At the r²SCAN level, Cu-for-Ni substitution at the Σ7 (321)[-111] STGB of CsCl-type NiAl (0.92 nm² per solute atom) (remark: not checked against measurements) shows a lowest segregation energy, referenced to a substitutional site in bulk NiAl (negative values favour segregation) of -0.29 eV.
According to r²SCAN, Ni substituting for Al at the coincidence interface of NiAl(110) with Ru(0001) (substituting on the most open Al site, one antisite atom per 0.93 nm², matched at 8:15 surface cells, rotated by 30°, Ru strained by -0.2% and -2.2%) (remark: not checked against measurements; an idealized interface, with no sites tried inside the Ru) has a bulk-to-segregation-site energy difference for the solute, substitutional in bulk NiAl as reference (negative = exothermic segregation) of 0.16 eV.
At the r²SCAN level, Ni-site Si at the commensurate NiAl(110)/TaN(0001) heterointerface, with TaN in the WC structure type and Ta-terminated (Γ = 1/1.51 atoms/nm², 13:20 interface supercell, twisted by 16.1°, TaN lattice strained 1.5% and -0.6%) (remark: not checked against measurements; an idealized interface, with no sites tried inside the TaN) shows a lowest segregation energy, referenced to a substitutional site in bulk NiAl (negative values favour segregation) of -1.42 eV.
According to r²SCAN, S substituting for Al at the metastable form of the coincidence interface of NiAl(110) with N-terminated wurtzite AlN(000-1) (substitutional at the most loosely packed Al site, 0.93 nm² per solute, 8:11 supercell matching, rotation 12.4°, in-plane strain in AlN of 3.7% and -2.7%) (remark: not checked against measurements; an idealized interface, with no sites tried inside the AlN; the clean interface may be only metastable) has a bulk-to-segregation-site energy difference for the solute, substitutional in bulk NiAl as reference (negative = exothermic segregation) of -1.64 eV.
According to r²SCAN, Ti on the Ni site at the coincidence interface between NiAl(110) and O-terminated α-quartz SiO2(0001) (solute replacing Ni, d = 0.8 Å from the interface plane, solute density 1/1.74 nm⁻², coincidence cell 15:8, twist 30°, ε(SiO2) = 2.9%, 0.8%) (remark: not checked against measurements; an idealized interface, with no sites tried inside the SiO2; the partner has distorted) has a bulk-to-segregation-site energy difference for the solute, substitutional in bulk NiAl as reference (negative = exothermic segregation) of -2.77 eV.